## Sr3NiIrO6 in R-3c, In at the Ni position, 1 out of 4
HSE results
remark: doubtful
calculated widest gap near the Fermi level: 1.794 eV
calculated gap between filled and empty levels: 0.319 eV
net spin moment of the cell: 3 μB
largest spin moment on one atom: 1.694 μB

## Cs5Nb2S4Cl9 in Immm, W at the Nb position, 1 out of 4
HSE results
calculated widest gap near the Fermi level: 1.943 eV
calculated gap between filled and empty levels: 0.788 eV
net spin moment of the cell: 1 μB
largest spin moment on one atom: 0.255 μB

## Lu4Zr3O12 in P1, Sc at the Lu position (site 4 of 4), dopant: Sc, 12.5%
LC-ωPBE+SOC results
calculated widest gap near the Fermi level: 11.51 eV
calculated gap between filled and empty levels: 11.51 eV

## CsSnTe2S in P-1, K at the Cs position, dopant: K, 25%
HSE results
calculated widest gap near the Fermi level: 1.672 eV
calculated gap between filled and empty levels: 1.672 eV